| Compound | Space group | Case | Theory | Magnetic moment per atom [μ_B/atom] |
|---|---|---|---|---|
| NiScF<sub>6</sub> | P-1, No. 2 | lattice parameters set to ScPtF<sub>6</sub> values | r²SCAN | 0.4 |